Calculated properties

At the r2SCAN+rVV10 level, one H2 molecule in reduced-density amorphous SiO2 (bottleneck geometry for a single cell: centre to nearest atom of the empty glass 2.68 Å, ring composition 9 Si and 9 O, shortest guest–glass separation H···O 2.52 Å) (remark: not checked against measurements; the glass is a bond-switching model; one of the path's saddles is unconfirmed, so the barrier may be too low) shows a permeation energy barrier ΔE_perm (top of the easiest pathway through the glass, with the free gas as zero) of -0.02 eV, a diffusion energy barrier ΔE_diff (top of the easiest pathway through the glass, with the lowest-energy site as zero) of 0.10 eV and a zero-point contribution to the permeation barrier of 0.06 eV.
At the LAK on r2SCAN geometries level, GaN (P63mc) with Si on 6.25% of the N sites (2.7×10²¹ cm⁻³) (periodic array of neutral dopants, at the undoped r2SCAN lattice, no spin-orbit coupling) (remark: not checked against measurements; one dopant per cell can't show mixed charge states) shows a ratio of free-carrier concentration in the host bands to dopant concentration of 0.00.
According to HISS, a pair made of a H interstitial defect and a lattice vacancy (H_{i}–V_{Ge}) in diamond-cubic germanium (space group Fd-3m, cubic) (overall spin moment 1 μB when the defect charge is 0, 0 μB when it is -1) (remark: the spin is unsure; a lower electronic state was found; such barriers missed their lab check, and real ones can be far lower) has a Marcus barrier height for hole trapping at the defect with charge -1 of 0.04 eV.
According to DFT (r2SCAN), a pair made of an O monovacancy and N on the O site (VO–NO) in alpha-aluminum oxide (charge -1, atom: Al with 4 O at 1.86 to 2.02 Å and 1 N at 1.88 Å, 1.9 Å from the defect) has a ground-state Bader charge of Al of 2.45 e and a defect-induced change in the Bader charge on aluminum of -0.06 e.
According to optB88-vdW//r2SCAN+rVV10, tetrakis(dimethylamido)hafnium adsorbed on a full inhibitor layer of bis(dimethylamino)dimethylsilane (bound by SiMe2(NMe2)2 → SiC4H12N* + C2H6N*; 1.3 per nm²), less one molecule per cell, on bare C54-TiSi2(001) (1.57 nm² cell) (remark: not checked against measurements; includes a rearrangement of the surface; the slab has a lower form) has an E_ads of the molecule (negative = bound) of -3.16 eV.
At the LAK on r2SCAN geometries level, an O atom (bonded to 1 In and 2 Ga; 3.63 Å from the defect) (the lower in coupling of 2 such) at an O vacancy holding two H (charge 0; as two H on metals; the missing O was bonded to 1 Ga and 3 Zn; nearest metals Zn at 1.7 Å, Zn at 1.9 Å, Zn at 1.9 Å, Ga at 2.4 Å and In at 3.5 Å) in amorphous In-Ga-Zn oxide (In:Ga:Zn = 1:2:1) (remark: such values missed their lab check; a learned potential made the glass; includes a lasting rearrangement of the glass) shows a ¹⁷O C_Q of 5.69 MHz.
At the r2SCAN+rVV10//rev-vdW-DF2 level, the reaction CH3C(CH)CH2* → CH3CCH* + CH2* on Cu(111) (remark: the same calculation in rev-vdW-DF2 missed its lab check) shows an intrinsic activation energy of the surface step, from the adsorbed reactant of 1.52 eV.
According to r2SCAN ΔSCF on r2SCAN+rVV10 geometries, an O atom (in CH3O; bonded to C, and to Ga of the surface) of reacted MeOH (split into CH3O (on Ga) and H (on N)) on bare, unpassivated (10-10) GaN (at a coverage of 1.01/nm²) (remark: its lab check passed, but had no case like this; other products may be lower) has an EB(O 1s) (adsorbate-free surface E_vac = 0, calibrated to one experimental line) of 535.36 eV.